First-principles data

LDA on r2SCAN+rVV10 geometries predicts that a T-phase (P42/nmc) Hf0.5Zr0.5O2 (101) film with 5 layers of metal ions and vacuum on both sides (Miller indices referred to a 3.6 × 3.6 × 5.2 Å cell, alternating Hf and Zr planes, 4 HF adsorbed per 45 Å² cell on each surface) (remark: not checked against measurements; it may have no barrier to the lower form; sensitive to the arrangement of H; only metastable) has an absolute electrostatic potential energy difference between the vacuum regions on either side of the slab of 0.21 eV.